At the CCSD(T)//ωB97X-D3(BJ) level, the reaction RuF4(g) + e⁻ → RuF3(g) + F⁻(g) (remark: not checked against measurements) shows a thermodynamic threshold energy at 0 K of 0.16 eV.

According to CCSD(T)//ωB97X-D3(BJ), the gas-phase dissociative electron attachment e⁻ + SiMe(NCO) → SiMe + NCO⁻ (remark: not checked against measurements) has a thermodynamic threshold energy at 0 K of 1.24 eV.

At the PBE0-D3(BJ)//ωB97X-D3(BJ) level, the gas-phase dissociative electron attachment e⁻ + MoCp2Me2 → MoCpMe2⁻ + Cp (remark: not checked against measurements; a ground state's spin is unsure) shows a thermodynamic threshold energy at 0 K of 2.86 eV.

According to ωB97M-V//ωB97X-D3(BJ), the gas-phase electron-impact dissociative ionization AsH + e⁻ → As⁺ + H + 2e⁻ (remark: not checked against measurements; an atom's spin-orbit lowering may be too small) has a thermodynamic threshold energy at 0 K of 12.39 eV.